Si(100)-(2×1) with F-saturated dimers (1 F on each dimer Si), one impact of a neutral 25 eV Ne atom, 0° incidence (along the normal), aimed 0.1 Å from the top Si atom, passing an F 1.5 Å above the top at 0.59 Å and an Si at the top at 0.10 Å, slab temperature 0 K, depths from the uppermost host atom, positive into the slab
functional: r2SCAN molecular dynamics
remark: one trajectory, not a mean
distance from the projectile to the nearest atom at 0.8 fs: 2.79 Å
distance from the projectile to the nearest atom at 5.1 fs: 2.16 Å
distance from the projectile to the nearest atom at 9.3 fs: 1.57 Å
distance from the projectile to the nearest atom at 13.4 fs: 1.31 Å
distance from the projectile to the nearest atom at 15.9 fs: 1.49 Å
distance from the projectile to the nearest atom at 23.6 fs: 2.27 Å